Cu2AlBS4 [I-4] by r²SCAN+rVV10 → calculated density 3.80 g/cm³, energy relative to competing phases 12 meV per atom, cohesive energy of the solid 4.53 eV atom⁻¹
W7Os3B2C6 [P-6m2] by DFT (r2SCAN) → calculated density 16.45 g/cm³, energy relative to competing phases 55 meV per atom, cohesive energy of the solid 7.81 eV atom⁻¹
Gd2Ru5Ga9 [I4/mmm] by DFT (r2SCAN) → calculated density 9.47 g/cm³, cohesive energy of the solid 4.62 eV atom⁻¹, DOS(E_F) 0.21 per eV per atom
LuMgSn [I4/mmm] by DFT (r2SCAN) → calculated density 7.23 g/cm³, energy relative to competing phases -60 meV per atom, cohesive energy of the solid 3.66 eV atom⁻¹, DOS(E_F) 0.29 per eV per atom